{"compound": "SnInPt5", "space_group": "#123", "method": "r2SCAN", "abs. cross section per particle volume (small sphere in water, 400–700 nm) [μm²/μm³]": 13, "abs. cross section per particle volume (small sphere in water, 700–1350 nm) [μm²/μm³]": 3.5}
{"compound": "IrCu2Cl8", "space_group": "#2", "method": "HSE06", "largest unsigned sphere-projected magnetic moment among copper sites [Bohr magnetons]": 0.68, "largest unsigned sphere-projected magnetic moment among iridium sites [Bohr magnetons]": 0.56, "largest unsigned sphere-projected magnetic moment among chlorine sites [Bohr magnetons]": 0.12}
{"compound": "ordered Mg0.5Cd0.5S", "space_group": "#12", "method": "r2SCAN", "avg. Bader charge (Mg) [e]": 1.71, "avg. Bader charge (Cd) [e]": 1.03, "avg. Bader charge (S) [e]": -1.37}
{"compound": "CrInBr3", "space_group": "#14", "method": "r²SCAN+U+rVV10", "C44 [GPa]": 11.5, "C55 [GPa]": 17.1, "C66 [GPa]": 10.4, "C15 [GPa]": 3.9, "C25 [GPa]": 2.0, "C35 [GPa]": 3.2}
{"compound": "SnAlInF6", "space_group": "#8", "method": "r²SCAN+rVV10 shifted to the HSE06 gap", "long-wavelength refractive index": 1.78, "ion-clamped dielectric constant": 3.16, "n(589 nm)": 1.83, "Δn(λ → ∞)": 0.050, "optical anisotropy Δn (589 nm)": 0.060, "constringence": 21}
{"compound": "Y6GeC2Se3", "space_group": "#12", "method": "r2SCAN", "centre of gravity of the occupied C 2p states with respect to the Fermi energy [eV]": -1.51, "number of electrons in occupied 4p states per Se atom": 4.7, "centre of gravity of the occupied Se 4p states with respect to the Fermi energy [eV]": -3.74}
{"compound": "AlIr4Sr2Ge3", "space_group": "#115", "method": "r2SCAN", "density of states at the Fermi energy including spin-orbit interaction [per eV per atom]": 0.40}
{"compound": "C5H11MnNO6", "space_group": "Cc", "method": "r²SCAN+U+rVV10", "electron DOS effective mass [mₑ]": 9.4, "conduction-band effective DOS at 300 K [per cm³]": 7.2e+20, "energy offset of the next same-spin conduction band [eV]": 0.02, "hole mass [mₑ]": 30, "hole density-of-states effective mass [mₑ]": 20, "effective density of states for holes at T = 300 K [per cm³]": 2.2e+21}
{"compound": "Ni12SrB6", "space_group": "#166", "method": "r2SCAN", "electric field gradient (EFG) V_zz at strontium nuclei [×10²¹ V/m²]": 0.01, "electric field gradient (EFG) V_zz at boron nuclei [×10²¹ V/m²]": 0.62, "EFG asymmetry (B)": 0.24, "B NQCC (absolute value) [MHz]": 0.608, "highest nuclear quadrupole resonance frequency of boron [MHz]": 0.307}
{"compound": "YInPo2", "space_group": "R-3m", "method": "r²SCAN+rVV10", "interband contribution to ε_2 at 0.5 eV": 0.01, "interband contribution to ε_2 at 0.75 eV": 0.01, "interband contribution to ε_2 at 1 eV": 0.08, "interband contribution to ε_2 at 1.25 eV": 0.15, "interband contribution to ε_2 at 1.5 eV": 0.58, "interband contribution to ε_2 at 2 eV": 4.3}
{"compound": "RuCuBaO5", "space_group": "#2", "method": "r2SCAN", "C44 [GPa]": 51.7, "C55 [GPa]": 64.3, "C66 [GPa]": 49.3, "C14 [GPa]": -4.4, "C15 [GPa]": 35.5, "C16 [GPa]": -29.5}
{"compound": "Mg2Ir", "space_group": "I4/mcm", "method": "r2SCAN", "spectral width of the indefinite-permittivity range [eV]": 0.00, "average interband dielectric loss factor ε″ over the 800–2500 nm band": 12}